Simulation summary

1. MnSbTi (P4/nmm): GGA-PBEsol V/N 16.7 Å^3/atom
2. La4CoBi2 (I4/mmm): GGA-PBEsol V/N 30.9 Å^3/atom